Simulation summary

Crystal & Symmetry & Theory & Remark & Magnetic moment per atom [μ_B/atom] \\
\hline
Zr2(BO4)(AsO4) & I-4m2 & r2SCAN meta-GGA & - & 0.0 \\
AlMoNb$_{4}$SnTi & Pmm2 & r2SCAN meta-GGA & - & 0.0 \\
AlBrCl$_{5}$GaH$_{4}$SSe & P1 & r2SCAN+rVV10 & - & 0.0 \\
Sr2AgSc2Ge2VO12 & Ibca & r2SCAN meta-GGA & - & 0.0 \\
B$_{2}$SiTi$_{4}$W & I4/mcm & r2SCAN meta-GGA & - & 0.0 \\
Lu2NiP2 & P-4m2 & r2SCAN meta-GGA & - & 0.0 \\
N$_{2}$Nd$_{3}$O & P$\bar{3}$m1 & r2SCAN meta-GGA & 4f moments left out & 0.0 \\
Ni$_{2}$O$_{8}$PdPtZn$_{2}$ & P222$_{1}$ & r2SCAN+U & - & 0.0 \\
AlSbO4 & Cmmm & HSE06 hybrid DFT & - & 0.0 \\
AgBiO$_{2}$ & Pc & optB86b-vdW & - & 0.0 \\
(PH$_{4}$)Br·3HF & R3 & r2SCAN+rVV10 & - & 0.0 \\
Ti3CdN & Pm-3m & DFT (PBEsol) & - & 0.0 \\